Computed values

Q: What does rev-vdW-DF2 give for the band of the symmetric Si-C stretch of CH3 bonded to Si (mixed with the symmetric Si-O stretch of O bonded to two Si; one mode per cell) at the reacting site before the step O-SiMe3* + WF6 → O-WF5* + SiMe3F (earlier: SiMe3(NMe2) binds at O-H and loses NMe2 as HNMe2) on α-cristobalite SiO2(101) surface with 4.9 single silanol groups per nm² (1.6 nm² cell) (remark: not checked against measurements; less sure, as it couples to atoms that were held)?
A: The integrated IR absorption intensity per cell, polarised along the surface normal is 4.6 km/mol.